First-principles data

| crystal | space group | functional | remark | result |
|---|---|---|---|---|
| Ba2MgCd3Ge4 | C222 | r²SCAN | - | lowest zone-center optical phonon frequency (negative if imaginary) 40.57 cm⁻¹ |
| BaCu2SiS4 | I-42m | GGA-PBEsol | doubtful | orientationally averaged electronic relative permittivity ε_r,∞ 7.518; mean long-wavelength refractive index 2.742 |
| MnPdNi10 | C2/m | r²SCAN | - | magnetization M 0.95 μB/atom |
| CaRhO6Cl | P312 | SevenNet-0 (machine-learned potential) | - | E_form -0.59 eV/atom |